Computed values

formula & system & functional & remark & Bader charge of the Al atom [e] & total Bader charge of the ligands [e] & outward displacement of the Al atom [Å] & length of the Al atom's shortest bond to the surface [Å] & number of the Al atom's remaining bonds to the surface \\
\hline
amorphous Al2O3 surface with an F coverage of 7.2 nm⁻² & top Al atom (originally bonded to 2 O and 2 F) carrying 3 CH3 (the surface has 3 F fewer), 1.11 nm² cell & r2SCAN+rVV10 & a state may be metastable; one patch of a glass that a learned potential made; the surface is metastable, as it has a lower form & 2.43 & -2.32 & 0.83 & 1.86 & 1 \\